Calculated properties

FeGa3 (P42/mnm), Rh substituting for Ga (2-fold site), 1 in 24
functional: DFT-r2SCAN
remark: doubtful: it includes the strain energy of another functional's geometry
ΔE_sub: 1.14 eV

glaserite-type Mo2NaK3O8 (P-3m1), S substitutional on O (3-fold site), 1 in every 24 substituted
functional: MS-PBEl
remark: doubtful: it includes the strain energy of another functional's geometry
ΔE_sub: 2.10 eV

rhombohedral Cd5MgS2Se4 (R3), P substitutional on Se (next to 3 Cd and 1 Mg), 1 in every 8 substituted
functional: r²SCAN+D3(BJ)
remark: doubtful: it includes the strain energy of another functional's geometry
ΔE_sub: 2.59 eV

thortveitite-type Y2Si2O7, Nb substitutional on Si, 1 in every 6 substituted
functional: DFT-PBEsol
ΔE_sub: 2.66 eV

tetragonal Sn2Co (I4/mcm), Bi substitutional on Co, 1 in every 8 substituted
functional: DFT-HSE06
ΔE_sub: 2.91 eV

monoclinic TiWHf2O8 (Pm), N substitutional on O (site 6 of 8), 1 in every 16 substituted
functional: DFT-r2SCAN
remark: doubtful
ΔE_sub: 2.53 eV

monoclinic W3Ta2C5 (Cm), vanadium substitutional on W (site 2 of 2), 1 in every 9 substituted
functional: DFT-r2SCAN
ΔE_sub: 0.29 eV

orthorhombic Ga3Ir2Ba (Cmcm), Al substitutional on Ga (6-fold site), 1 in every 12 substituted
functional: WC
remark: doubtful: it includes the strain energy of another functional's geometry
ΔE_sub: -0.42 eV

rhombohedral IrKS2 (R3m), As substitutional on S (site 1 of 2), 1 in every 14 substituted
functional: rev-vdW-DF2
ΔE_sub: 1.74 eV

wolframite-type TaScO4, Ni substitutional on Ta, 1 in every 4 substituted
functional: DFT-r2SCAN
ΔE_sub: 10.76 eV

tetragonal Ag3PSe4 (I-42m), Pb substitutional on Ag (site 1 of 2), 1 in every 12 substituted
functional: DFT-r2SCAN
ΔE_sub: 0.28 eV

SrSc2Te4 (P21/m), Y substituting for Sr, 1 in 4
functional: BEEF-vdW
remark: doubtful: it includes the strain energy of another functional's geometry
ΔE_sub: 0.68 eV

trigonal Pd2Si (P31m), Re substitutional on Si (site 2 of 2), 1 in every 9 substituted
functional: DFT-PBEsol
ΔE_sub: 3.99 eV

Hf2S3Te, Sb substitutional on Te in a sheet, 1 in every 6 substituted
functional: PET-OMat-S (machine-learned potential)
ΔE_sub: 1.39 eV

monoclinic ReTl2Br6 (C2/m), Te substitutional on Br (site 1 of 2), 1 in every 24 substituted
functional: OFR2
remark: not the ground state; doubtful: it includes the strain energy of another functional's geometry
ΔE_sub: 1.74 eV

monoclinic HgSbTeI (Cm), Al substitutional on Hg, 1 in every 6 substituted
functional: DFT-HSE06
remark: doubtful: it includes the strain energy of another functional's geometry
ΔE_sub: 0.37 eV

tetragonal Al2Ir3Ta (P4/mmm), Ga substitutional on Al, 1 in every 8 substituted
functional: MACE-MPA-0 (machine-learned potential)
ΔE_sub: 1.02 eV

rhombohedral SnSb2Te4 (R-3m), Re substitutional on Sn, 1 in every 4 substituted
functional: SevenNet-l3i5 (machine-learned potential)
remark: doubtful: it includes the strain energy of another functional's geometry
ΔE_sub: 1.95 eV

trigonal WTa2Se4Te2 (P3m1), P substitutional on Te (site 1 of 2), 1 in every 8 substituted
functional: r²SCAN+rVV10
ΔE_sub: 0.25 eV

orthorhombic GaPbBO4 (Pnma), Si substitutional on Ga, 1 in every 4 substituted
functional: mBEEF
remark: doubtful: it includes the strain energy of another functional's geometry
ΔE_sub: -0.31 eV

rhombohedral ZnHg3STe3 (R3m), In substitutional on Zn, 1 in every 4 substituted
functional: DFT-PBEsol
ΔE_sub: 0.54 eV

trigonal ReMo3S4Se4 (P3m1), I substitutional on Se (site 3 of 4), 1 in every 12 substituted
functional: PET-MAD-S 1.6 (machine-learned potential)
remark: doubtful: it includes the strain energy of another functional's geometry
ΔE_sub: 1.54 eV

Sr2Pd4CuGe3 (C222), Ag substituting for Pd (site 2 of 3), 1 in 12
functional: PET-OMat-S (machine-learned potential)
ΔE_sub: 1.11 eV

Cr2Rh (Fd-3m), Ni substituting for Cr, 1 in 16
functional: MS0
ΔE_sub: 0.42 eV

trigonal silver fulminate (AgNCO) (R-3), Sb substituting for C, 1 in 6
functional: GAM
remark: doubtful: it includes the strain energy of another functional's geometry
ΔE_sub: 0.77 eV

rhombohedral double perovskite TaBiBa2O6, Zr substitutional on Ba, 1 in every 6 substituted
functional: r²SCAN+D3(BJ)
ΔE_sub: 1.73 eV

hexagonal AlCa3Na3P4 (P63mc), Sb substitutional on P (4-fold site), 1 in every 16 substituted
functional: BLYP
remark: doubtful: it includes the strain energy of another functional's geometry
ΔE_sub: 0.67 eV

orthorhombic W2C (Pbcn), vanadium substitutional on W, 1 in every 16 substituted
functional: DFT-PBEsol
ΔE_sub: -0.99 eV

cubic ZnNi3C (Pm-3m), Al substitutional on Zn, 1 in every 8 substituted
functional: optB86b-vdW
remark: doubtful: it includes the strain energy of another functional's geometry
ΔE_sub: -0.88 eV

tetragonal CrMnYSi2 (I-4m2), Cu substitutional on Mn, 1 in every 5 substituted
functional: SevenNet-l3i5 (machine-learned potential)
ΔE_sub: 0.37 eV

rock-salt ZrC, Mn substitutional on Zr, 1 in every 16 substituted
functional: optB88-vdW
remark: doubtful: it includes the strain energy of another functional's geometry
ΔE_sub: 3.85 eV

monoclinic TaSi2C3 (Cm), Sc substitutional on Ta (site 2 of 2), 1 in every 6 substituted
functional: DFT (LDA)
remark: doubtful: it includes the strain energy of another functional's geometry
ΔE_sub: -1.11 eV